GGA-PBEsol run on Ta (Im3̄m), Ar solute substituting for Ta at the edge dislocation with Burgers vector 1/2⟨111⟩, b = 1/2⟨111⟩, line direction ⟨112⟩, slip plane (110), defect spacing of 8.0 Å along the line finished: Ar nearest-neighbour distance in bulk = 2.60 Å, Löwdin atomic charge on Ar (bulk) = 0.54 e
GGA-PBEsol run on Ag (Fm3̄m), Ar solute substituting for Ag at the edge dislocation with Burgers vector 1/2⟨110⟩, b = 1/2⟨110⟩, line direction ⟨112⟩, slip plane (111), defect spacing of 9.9 Å along the line finished: distance between Ar and its closest neighboring atom at the core = 2.91 Å, Loewdin partial charge of the argon atom at the dislocation core = 0.11 e, lowest-energy site to core center distance = 4.8 Å, excess Voronoi volume of the lowest-energy site, evaluated in the undecorated dislocation core = 5.6 %